Within r2SCAN+U, CrUO6 (space group P42/mmc) (nonmagnetic calculation) is found to have an E_form of -2.43 eV per atom.